DFT results

Compound & Case & Theory & Remark & E$_{CBM}$ - E(+/-) [eV] & E(+/-) - E$_{VBM}$ [eV] \\
\hline
nitrogen-on-oxygen substitutional defect in InGaZnO$_4$ (amorphous, low density, 5.53 g/cm³) & on O site, pre-defect bond distances 1.87 Å to Ga and 2.11/2.24/2.42 Å to In & DD-PBE0 & a learned potential made the glass; not checked against measurements, and a related check on crystals missed; one site in one model; includes a lasting rearrangement of the glass & 1.10 & 2.42 \\